Simulation summary

HSE06@PBE run on LiCl, (101̄0)-oriented slab, thickness ≈ 14 Å, I substituted for the outermost Cl finished: ionization energy = 6.31 eV
DFT (PBE) run on SrCaSi (Pnma, no. 62) finished: theoretical widest gap near the Fermi level = 0.461 eV, theoretical gap between filled and empty levels = 0.461 eV